1. clean (110) facet of Cu, reaction HfCl4 → HfCl3* + Cl* at a full inhibitor layer of butanethiol (bound by BuSH → C4H9S* + ½ H2; 5.6 per nm²), less one molecule per cell,, lateral cell area: 1.08 nm²: optB88-vdW//r2SCAN+rVV10 (remark: not checked against measurements; the inhibitors move aside, over an unknown barrier; the top may be a constrained point on the way into the layer) transition-state energy (relative to the separated reactants) 0.80 eV, shift of the transition-state energy by the inhibitor (inhibited less uninhibited surface, each at its best site) 2.01 eV
2. clean (0001) facet of Ru, reaction Co(CO)3(NO) → Co(CO)2(NO)* + CO* at a full inhibitor layer of (dimethylamino)trimethylsilane (bound by SiMe3(NMe2) → SiC5H14N* + ½ H2; 1.9 per nm²), less one molecule per cell,, lateral cell area: 1.57 nm²: optB88-vdW//r2SCAN+rVV10 (remark: not checked against measurements; an unconfirmed saddle) transition-state energy (relative to the separated reactants) -3.75 eV, shift of the transition-state energy by the inhibitor (inhibited less uninhibited surface, each at its best site) -0.47 eV
3. clean TiN(100), reaction [C6H6N]* + CCTBA → [C6H6N]Co2(CO)5(C6H10)* + CO (CCTBA = dicobalt hexacarbonyl tert-butylacetylene) at a full inhibitor layer of aniline (bound by aniline → C6H6N* + ½ H2; 4.5 per nm²), less one molecule per cell,, lateral cell area: 1.78 nm²: rev-vdW-DF2//r2SCAN+rVV10 (remark: not checked against measurements; from a constrained structure, not a true saddle) transition-state energy (relative to the separated reactants) 2.30 eV, activation barrier (from the adsorbed state) 3.02 eV
4. clean (110) facet of W, reaction Si2Cl6 → Si(SiCl3)Cl2* + Cl* at a full inhibitor layer of butanethiol (bound by BuSH → C4H9S* + ½ H2; 6.1 per nm²), less one molecule per cell,, lateral cell area: 1.48 nm²: optB88-vdW//r2SCAN+rVV10 (remark: not checked against measurements; from a constrained structure, not a true saddle; the reference layer relaxed to a lower form; the top may be a constrained point on the way into the layer) transition-state energy (relative to the separated reactants) 0.56 eV, activation barrier (from the adsorbed state) 1.30 eV, shift of the transition-state energy by the inhibitor (inhibited less uninhibited surface, each at its best site) 1.13 eV
5. methylated amorphous SiO2 (a model of SiOCH), with 2.8 Si-CH3 and 1.4 OH per nm², reaction O-H* + Ru(tmm)(CO)3 → O-Ru(CO)3(tmm·H)* (Ru(tmm)(CO)3 = tricarbonyl(trimethylenemethane)ruthenium) at a full inhibitor layer of (tert-butyl)(dimethylamino)dimethylsilane (bound by SiMe2(tBu)(NMe2) + H* → SiC6H15* + C2H7N; 0.7 per nm²), 1.45 nm² cell: ωB97M-V//r2SCAN+rVV10 (remark: not checked against measurements; one patch of a glass that a learned potential made; the slab may have a lower form) transition-state energy (relative to the separated reactants) 1.33 eV, activation barrier (from the adsorbed state) 1.95 eV, shift of the transition-state energy by the inhibitor (inhibited less uninhibited surface, each at its best site) 0.70 eV, reaction energy (from the separated reactants to the adsorbed products) 0.13 eV
6. amorphous HfO2 with 6.7 OH per nm², reaction O-H* + Hf(NMe2)4 → O-Hf(NMe2)3* + HNMe2 (Hf(NMe2)4 = tetrakis(dimethylamido)hafnium) at a full inhibitor layer of butanoic acid (bound by nPrCOOH + OH* → C4H7O2* + H2O; 5.0 per nm²), less one molecule per cell,, 1.19 nm² cell: HSE06-D3(BJ)//r2SCAN+rVV10 (remark: not checked against measurements; a surface atom is drawn up, over an unknown barrier; an unconfirmed saddle; one patch of a glass that a learned potential made; the top may be a constrained point on the way into the layer) transition-state energy (relative to the separated reactants) 0.54 eV, activation barrier (from the adsorbed state) 1.43 eV, shift of the transition-state energy by the inhibitor (inhibited less uninhibited surface, each at its best site) 2.59 eV
7. a-Si<sub>3</sub>N<sub>4</sub> with an areal density of 4.3 per nm² for NH<sub>2</sub> and 4.3 per nm² for NH, reaction Mo(CO)6 → MoC6O6(NH2)* (in which the surface's Si-N bond parts, with what it took from the surface in brackets) at a full inhibitor layer of octylphosphonic acid (bound by OctPO3H2 + NH2* → PC8H18O3* + NH3; 4.3 per nm²), lateral cell area: 1.16 nm²: ωB97M-V//r2SCAN+rVV10 (remark: not checked against measurements; from a constrained structure, not a true saddle; its edge-sharing tetrahedra may be unusually reactive; one patch of a glass that a learned potential made; other bonds change too; the slab has a lower form) transition-state energy (relative to the separated reactants) 7.80 eV, activation barrier (from the adsorbed state) 8.34 eV, shift of the transition-state energy by the inhibitor (inhibited less uninhibited surface, each at its best site) 6.63 eV